Cs₃Ag₃Sb₂ in R3̄m, rhombohedral, start: HSE06 by GW (G0W0 from HSE06) -> calculated band-gap energy 2.2 eV